Gd- and F-doped o-Hf0.5Zr0.5O2 (Pca2₁), Gd on 12.5% of cation sites and F on 6.25% of anion sites, fully relaxed at zero stress, one Hf14Zr14Gd4O60F4 special quasirandom structure, uniform switching path that exchanges the polar and spacer layers
functional: r²SCAN
remark: the same calculation in r2SCAN+rVV10 missed its lab check; real films switch at far lower fields
ideal coercive field from the steepest point of the switching energy profile, forward: 13.8 MV/cm
intrinsic coercive field from the maximum slope of the switching path, backward: 6.8 MV/cm

H transfer from adsorbed CH2C(CH2)NH to the Ni/Si-terminated NiSi(010) surface (unit cell with b < a < c) to give CH2C(CH2)N* and H*
functional: RPBE//rev-vdW-DF2
activation barrier relative to the adsorbed reactant: 1.17 eV

Ga(OH)2(H2O)-PH2 + H2O2 reaction in water (Ga–P bond oxidation, cluster model of GaP), 6 extra explicit H2O, [etchant] = 1 M, multistep oxidation pathway
functional: ωB97M-V/SMD//B3LYP-D4
remark: this method missed its lab check; probably too high, as this functional overestimates saddles with a long O-O bond; the metal has fewer neighbors than in many solids, so may react far more easily than its film; the metal may hold too few waters; ωB97M-V's barriers on metals are below measured ones
Δ‡G at 25 °C (greatest increase from the reactants or any preceding local minimum): 99.3 kJ/mol
log10(k_Eyring/s⁻¹) per bond at 25 °C with 1 mol/L etchant: -4.6

diamond cubic Si in Fd-3m, Zn on Si's site
functional: DD-RSH-CAM
remark: may be too deep; a charge may not be stable
charge-state transition level (-/2-) referenced to the VBM: 0.85 eV
charge-state transition level (-/2-) under the CBM: 0.24 eV
measured: Si (Fd-3m): defect level above the valence band = 0.6 eV (for Zn, double acceptor, substitutional, sensitizing center, hole ionization energy), defect level below the conduction band = 0.55 eV (for Zn, double acceptor)

a-In-Zn-O (cation ratio In:Zn = 2:1), O atom (bonded to 3 In; 3.17 Å from the defect) at two interstitial H from a split H2 (charge 0; as one H on metal and a hydroxyl; the metals nearest to either H are Zn at 1.6 Å, Zn at 1.7 Å, In at 2.6 Å, Zn at 2.6 Å and In at 2.6 Å)
functional: r²SCAN
remark: such values missed their lab check; a learned potential made the glass
NQCC C_Q for ¹⁷O: 2.63 MHz
asymmetry η_Q of the quadrupole coupling tensor: 0.54

the reaction Ir(EtCp)(cod)* + O* → Ir(cod)* + cyclo[C(CH2CH3)(O)CHCHCHCH]* on Ir(211), cod: 1,5-cyclooctadiene
functional: optB88-vdW//rev-vdW-DF2
remark: the same calculation in rev-vdW-DF2 missed its lab check; an adsorbate's ring lies on the surface, and has nearly left its metal; the saddle is only one stage's, and another may be higher; the barrier may be far too high, as the path may not begin at the reactant's lowest pose; DFT didn't follow the whole path
barrier height from the separately adsorbed reactants: 1.86 eV

gas-phase oxidative addition Ir(EtCp)(CO) + CH3OH → IrH(CH3O)(EtCp)(CO)
functional: ωB97X-D3(BJ)
entropy of reaction at 298 K and 1 bar: -194.5 J/(mol K)
change in zero-point energy on reaction: 2.1 kJ/mol

N diffusion along the (11-24)[1-100] symmetric tilt grain boundary in hcp Ru
functional: RPBE
remark: the same calculation in r2SCAN missed its lab check
segregation energy referenced to the solute's lowest-energy site in bulk Ru (negative values favor segregation): -1.66 eV

α-Al2O3, substitutional Re on the Al site, charge -1, spin 1/2, about C1 symmetry, nucleus: O with 3 Al at 1.81 to 2.01 Å and 1 Re at 2.08 Å, 2.08 Å from the atom with the most spin
functional: HSE06
¹⁷O principal hyperfine coupling constant (smallest in magnitude): 0.45 MHz
intermediate-magnitude principal value of the ¹⁷O hyperfine tensor: -1.12 MHz
principal component of A(¹⁷O) with the largest absolute value: -19.3 MHz
core correction A_1c to the ¹⁷O Fermi-contact hyperfine coupling: 3.45 MHz

c-BN, substitutional Cu on the B site, charge +1, spin 3/2, about Td symmetry, nucleus: B with 4 N at 1.55 to 1.57 Å, 4.44 Å from the atom with the most spin, mean of 12 alike
functional: HSE06
remark: in a test radical the isotropic part was over 25% off the all-electron value
¹¹B isotropic HFCC: -0.69 MHz
dipolar hyperfine coupling T of ¹¹B (A∥ = a_iso + 2T): 0.28 MHz

clean Cu(111) + 9.1 S/nm², recoil ejection of S from the surface, 0.66 nm² slab at 0 K, outermost S with 3 bonds to substrate Cu, launched at 6.884 eV along the outward normal, single run
functional: r2SCAN molecular dynamics
maximum restoring force on the S atom: 4.03 eV/Å
S rise at F_max: 0.97 Å
ejection angle from the surface normal as the S clears the surface: 42 deg
tangential kinetic energy of the sulfur atom as it breaks free of the surface: 0.17 eV
kinetic energy of the substrate when S clears the surface: 0.54 eV
displacement of the most displaced slab atom as the sulfur atom clears the surface: 0.57 Å

monoclinic HfO2, complex formed by a N interstitial and substitutional Ti on the Hf site, charge +2, spin 1/2, about C1 symmetry, nucleus: N with 2 O at 1.35 to 1.36 Å, 3 Hf at 2.43 to 2.93 Å and 1 Ti at 2.59 Å, part of the defect and with the most spin
functional: r2SCAN on HSE06 geometries
remark: in a test radical the isotropic part was over 25% off the all-electron value
isotropic part of the nitrogen-14 hyperfine tensor: 62.7 MHz
nitrogen-14 anisotropic hyperfine parameter (A∥ − a)/2: 42.9 MHz